Simulation summary

Calculations on Al₂Co₇ in No. 164 (nonmagnetic calculation) with LDA (remark: doubtful: it includes the strain energy of another functional's geometry) yield a ΔE vs. the FM-initialized calculation of 140.8 meV per Co atom.

With r²SCAN, we obtain for AgAuCoSn₂ in No. 156 (magnetic moments reversed on every other (101̄1) plane) (remark: doubtful: it includes the strain energy of another functional's geometry) a ΔE vs. the FM-initialized calculation of 15.93 meV per Co atom.